Calculated properties

With LDA, we obtain for MgZn2O3 in P3m1 (-1.5% biaxial strain in the (10-10) plane) an atomic volume of 11.4 Å³ per atom.
With rVV10, we obtain for 1T-chromium disulfide an atomic volume of 17.7 Å³ per atom.